{"formula": "elemental silicon", "case": "substitutional manganese impurity, charge -1, spin 2, about Cs symmetry, nucleus: Mn with 4 Si at 2.43 to 2.47 Å, part of the defect and with the most spin", "xc": "r2SCAN on HSE06 geometries", "remark": "may be spin-contaminated", "N↑ − N↓ in the atom's Voronoi cell [electrons]": 4.072}
{"formula": "4H-carborundum", "sg": "No. 186", "case": "zinc substitutional on silicon, 4H polytype, charge -1, spin 1/2, on the hexagonal site of Si, about Cs symmetry, nucleus: C with 3 Si at 1.85 to 1.86 Å and 1 Zn at 2.17 Å, with the most spin", "xc": "r2SCAN on HSE06 geometries", "N↑ − N↓ in the atom's Voronoi cell [electrons]": 0.445}
{"formula": "beta-trisilicon tetranitride", "case": "nitrogen on the silicon site, charge +2, spin 1/2, about Cs symmetry, nucleus: Si with 4 N at 1.73 to 1.76 Å, 3.34 Å from the atom with the most spin, mean of 2 alike", "xc": "HSE06", "N↑ − N↓ in the atom's Voronoi cell [electrons]": 0.000}
{"formula": "monoclinic HfO2", "sg": "P21/c", "case": "P on O's site, charge 0, spin 1/2, on the O site with 3 Hf at a mean 2.08 Å, about C1 symmetry, nucleus: Hf with 6 O at 2.06 to 2.28 Å and 1 P at 2.45 Å, 2.45 Å from the atom with the most spin", "xc": "PBEsol on HSE06 geometries", "remark": "this charge is never the stable one", "N↑ − N↓ in the atom's Voronoi cell [electrons]": 0.054}